CsV4Se8O24Cl [No. 79] by HSE06 => largest sphere-integrated V moment magnitude 0.72 μ_B
Ta3CrB8 [P6/mmm] by r²SCAN => intensity reflection coefficient at 450 nm 56 %, intensity reflection coefficient at 550 nm 63 %, intensity reflection coefficient at 633 nm 67 %, intensity reflection coefficient at 650 nm 68 %